First-principles data

Calculations on the Pd3Ta (0 0 1) surface (space group Pmmn) (14.5 Å film) with r2SCAN meta-GGA yield a density of states within about 0.2 eV of the Fermi energy of 0.499 states/eV per atom.
Calculations on rhodium replacing tin (Rh(Sn)) in Ruddlesden-Popper Ba2O4Sn (1 in 5) with r2SCAN meta-GGA yield a cell length a of 4.141 angstrom, a lattice constant c of 13.26 angstrom, an avg. dopant–NN distance (6 neighbors) of 2.030 angstrom and a relative change in volume per atom of -1.218 %.